{"compound": "PdTiSi2", "space_group": "P2_1/m", "method": "PW91", "density of states within about 0.2 eV of the Fermi level [states/eV per atom]": 0.330}
{"compound": "MoWSi4", "space_group": "C2/m", "system": "(100) facet, 11.7 Å thick layer", "method": "DFT-LDA", "density of states within about 0.2 eV of the Fermi level [states/eV per atom]": 0.427}
{"compound": "Hf3CN2", "space_group": "P-3m1", "method": "GGA-PBE", "density of states within about 0.2 eV of the Fermi level [states/eV per atom]": 0.268, "shear modulus (Hill average) [GPa]": 175.2, "Young's modulus (Hill average) [GPa]": 426.8, "elastic constant C11 [GPa]": 480.6, "elastic constant C12 [GPa]": 131.3, "elastic constant C13 [GPa]": 148.0}
{"compound": "RuCoSi2", "space_group": "P21", "system": "(001) surface, 13.7 Å film", "method": "DFT-LDA", "density of states within about 0.2 eV of the Fermi level [states/eV per atom]": 0.594, "spin polarisation near the Fermi level [%]": -3.72, "largest spin moment on one atom [μB]": 0.316}
{"compound": "In4Li5", "space_group": "P-3m1", "method": "GGA-PBEsol", "density of states within about 0.2 eV of the Fermi level [states/eV per atom]": 0.165}
{"compound": "Ti3CN2", "space_group": "P-3m1", "system": "(10-10) facet, 10.5 Å thick layer", "method": "GGA-PBEsol", "density of states within about 0.2 eV of the Fermi level [states/eV per atom]": 0.410}
{"compound": "TaWMo2", "space_group": "Fm-3m", "system": "(110) surface, 4.5 Å film", "method": "GGA-PBEsol", "density of states within about 0.2 eV of the Fermi level [states/eV per atom]": 0.974}
{"compound": "Al2Cu2Pt", "system": "(001) film, t_film ≈ 13 Å, surface ∥ parent {110}_tet, Ni replacing the outermost Cu", "method": "PBE+rVV10L", "density of states within about 0.2 eV of the Fermi level [states/eV per atom]": 0.316}
{"compound": "orthorhombic FeTe2", "system": "(010) facet, 18.5 Å thick layer", "method": "GGA-PBE", "remark": "doubtful", "density of states within about 0.2 eV of the Fermi level [states/eV per atom]": 0.567}
{"compound": "purple plague (Al2Au)", "system": "(111) facet, 10.4 Å thick layer", "method": "GGA-PBEsol", "density of states within about 0.2 eV of the Fermi level [states/eV per atom]": 0.524}
{"compound": "HfTiVN3", "space_group": "P3m1", "system": "(11-20) surface, 4.6 Å film", "method": "r2SCAN+rVV10", "remark": "doubtful", "density of states within about 0.2 eV of the Fermi level [states/eV per atom]": 0.683}
{"compound": "RuVSi", "space_group": "F-43m", "system": "(110) facet, 4.0 Å thick layer", "method": "GGA-PBE", "density of states within about 0.2 eV of the Fermi level [states/eV per atom]": 1.417}